Simulation summary

HfZr2N (Cmc21) by GGA-PBEsol -> DOS within ~0.4 eV of EF 0.662 states/eV per atom
monoclinic Ag2Ga2SSe3 (C2) by r²SCAN -> E_form -0.57 eV per atom
tetragonal Ca2Pd2Sr (P4/mbm), substitutional Au impurity at the Pd site (AuPd), 1 out of 12 by HSE -> energy of substitution -0.09 eV
rhombohedral Ag2I6Tc (R-3), nanosheet, 2-layer stack by rev-vdW-DF2 -> vacuum work function 5.51 eV
tetragonal CaLa2Pt2 (P4/mbm) by TASK -> DOS within ~0.2 eV of EF 0.716 states/eV per atom
cubic F6HfV (Fm-3m) by HSE -> theoretical largest energy gap near the Fermi level 5.478 eV, theoretical E_gap (HOMO-LUMO) 3.906 eV, largest local spin magnetic moment μ_spin 2.455 μ_B
Tl2ReCl6 (Fm-3m), (111) surface, 22.5 Å film by GGA-PBEsol (remark: not the ground state) -> surface energy γ 0.05 J/m^2
tetragonal Ru4ScSn3(100) surface (I4/mmm), 6.7 Å thick film by GGA-PBEsol -> vacuum work function 4.58 eV
Sc4AgZn (P4/mmm), (110) surface, 9.2 Å film by HSE -> vacuum work function 3.14 eV
rhombohedral Ga7Te10 (R32), substitutional Pb impurity at the Te site (PbTe) (site 1 of 5), 1 out of 20 by DSH (remark: doubtful) -> theoretical largest energy gap near the Fermi level 0.809 eV, theoretical E_gap (HOMO-LUMO) 0.809 eV
monoclinic Bi2CdRa2 (C2/c), substitutional Zn impurity at the Cd site (ZnCd), 1 out of 6 by PET-MAD-S 1.6 (machine-learned potential) -> energy of substitution 0.29 eV
rhombohedral Hf2PSe (R3m) by PET-OMat-S (machine-learned potential) -> GH 55.12 GPa, VRH Young's modulus 141.9 GPa, C11 167.0 GPa, C12 53.48 GPa, C13 100.8 GPa, C33 176.5 GPa
ilmenite-type MgO3Si, substitutional Re impurity at the Mg site (ReMg), 1 out of 14 by BLYP (remark: doubtful: it includes the strain energy of another functional's geometry) -> energy of substitution 8.32 eV
orthorhombic AlGePt4Sc2 (Amm2), neutral Al-on-Pt antisite (AlPt) (next to 1 Al, 2 Ge, 4 Pt and 4 Sc), supercell size: 24 atoms by rSCAN -> DOS within ~0.4 eV of EF 0.330 states/eV per atom
rhombohedral BiCl6Cu2Tl (R-3) by HSE -> theoretical largest energy gap near the Fermi level 3.379 eV, theoretical E_gap (HOMO-LUMO) 3.379 eV
trigonal Ga8S3Se4Te (P3m1), substitutional Sn impurity at the Ga site (SnGa) (site 1 of 8), 1 out of 24 by rVV10 -> energy of substitution 1.25 eV
hexagonal YH3O3 (P63/m) by HSE -> unit-cell parameter a 6.295 angstrom, length of lattice vector c 3.516 angstrom, density 3.851 g/cm³, average nearest-neighbor distance 1.167 angstrom, min. internuclear distance 0.962 angstrom [observed: a = 6.27, c = 3.55 Å (hexagonal), density = 3.9 g/cm³]
tetragonal La5PSb4(100) surface (I4/mmm), 9.0 Å thick film by r2SCAN+D4 -> surface energy γ 1.06 J/m^2
L21 AlCo2Ta, substitutional Sb impurity at the Ta site (SbTa), 1 out of 8 by PBEsol+DMFT -> maximum long-time d-shell magnetic moment in the paramagnetic phase 0.512 μ_B, maximum equal-time d-shell moment 1.463 μ_B
tetragonal Al3NiRhRu (P4mm), substitutional Cd impurity at the Al site (CdAl) (next to 6 Al, 4 Ni and 4 Ru), 1 out of 12 by HISS -> DOS within ~0.4 eV of EF 0.189 states/eV per atom
tetragonal Fe5ScTa4(110) surface (P4/mmm), 8.6 Å thick film by HISS -> theoretical VBM–CBM gap 0.00 eV
tetragonal AlZn (P4/nmm), neutral Al-on-Zn antisite (AlZn), 32-atom host supercell, Al-rich regime by r2SCAN+rVV10 -> ΔEf 0.09 eV
monoclinic As3Mn4P (Pm), substitutional Ti impurity at the Mn site (TiMn) (site 2 of 4), 1 out of 16 by r²SCAN (remark: doubtful) -> energy of substitution -1.16 eV
tetragonal Al3Pt4Zn (I4/mmm) by vdW-DF3-opt1 -> DOS within ~0.2 eV of EF 0.422 states/eV per atom